{"formula": "(11-20)-oriented Na2LiCoH6 surface", "sg": "P-3m1", "case": "t_film = 10.0 Å", "xc": "LDA", "valence band maximum below the vacuum level [eV]": 4.12}
{"formula": "HfTiSi2O8", "sg": "Immm", "case": "(010) surface, 9.4 Å film", "xc": "PBEsol", "valence band maximum below the vacuum level [eV]": 7.47}
{"formula": "SrBiO2Cl", "sg": "P21/m", "case": "(010) surface, 8.4 Å film", "xc": "HSE06", "valence band maximum below the vacuum level [eV]": 6.24}
{"formula": "NbRhSb", "sg": "F-43m", "case": "(110) surface, 4.3 Å film", "xc": "HSE06", "valence band maximum below the vacuum level [eV]": 4.51}
{"formula": "(010)-oriented Si2GeSn surface", "sg": "Fmm2", "case": "14.5 Å film with H-terminated surfaces", "xc": "r²SCAN", "valence band maximum below the vacuum level [eV]": 4.36}
{"formula": "YHBrI", "sg": "P63mc", "case": "sheet, 4 layers", "xc": "r²SCAN+rVV10", "remark": "doubtful", "valence band maximum below the vacuum level [eV]": 5.79}
{"formula": "(010)-oriented Cd2OS surface", "sg": "Cm", "case": "t_film = 5.8 Å", "xc": "r²SCAN+D3(BJ)", "valence band maximum below the vacuum level [eV]": 5.86}
{"formula": "(100)-oriented Na2TlPO4 surface", "sg": "I-42m", "case": "t_film = 5.6 Å", "xc": "r²SCAN", "valence band maximum below the vacuum level [eV]": 5.64}